We ran AM05 on SrAl2ZrO6 in No. 121 (remark: doubtful: it includes the strain energy of another functional's geometry) and found that its E_f is -3.1 eV atom⁻¹.

We ran PBEsol on Al4TeSeO2 in No. 42 and found that its E_f is -0.9 eV atom⁻¹.

We ran PBEsol on RuAl3 in No. 136 and found that its E_f is -0.4 eV atom⁻¹.

When HfZrSi2Se8 in No. 119 is calculated with r2SCAN (remark: doubtful: it includes the strain energy of another functional's geometry), the E_f is -0.9 eV atom⁻¹.

When hexagonal gallium(II) telluride in No. 194 is calculated with PET-MAD-S 1.6 (machine-learned potential) (remark: doubtful: it includes the strain energy of another functional's geometry), the E_f is -0.5 eV atom⁻¹. In experiments on GaTe (C2/m), the formation enthalpy is -78 kJ/mol (298 K, calorimetry).

We ran PET-MAD-S 1.6+D3(BJ) (machine-learned potential) on In2AsSb in No. 115 and found that its E_f is -0.3 eV atom⁻¹.

When IrCo2Ni in No. 25 is calculated with PET-OMat-S (machine-learned potential), the E_f is 0.0 eV atom⁻¹.

When YCu4In in No. 216 is calculated with PET-OMat-S (machine-learned potential), the E_f is -0.3 eV atom⁻¹.

We ran r2SCAN on CoIr3Ni2Si3 in No. 156 and found that its E_f is -0.2 eV atom⁻¹.

When Mn3Co3Pt2 in P-4m2 is calculated with PBE, the E_f is -0.1 eV atom⁻¹.

We ran PBE on Pb2CoReO6 in No. 87 and found that its E_f is -1.2 eV atom⁻¹.

When YLuO3 in No. 161 is calculated with PBE (remark: doubtful: it includes the strain energy of another functional's geometry), the E_f is -3.6 eV atom⁻¹.